Simulation summary

ordered Sr2Zr0.5Ti0.5MnO6 (No. 139) / DFT (LDA) (remark: not the ground state; doubtful: the cell and its end members may not have kept one structure) / ΔE_mix vs. P4/mmm Sr2TiMnO6 and P4/mmm Sr2ZrMnO6 -4.567 meV atom⁻¹